First-principles data

crystal	space group	system	theory	remark	result
Ni₂CuAl₃	P4/mmm	(100) surface, terminated by 3 Al over Ni₂Cu	r²SCAN	-	work function 4.07 eV
NaErS₂	R3̄m	Mg on the Er site (Mg_Er)	r²SCAN with HSE06 band edges	4f levels left out	transition level above valence band (0/-1) 0.50 eV; transition level below conduction band (0/-1) 2.75 eV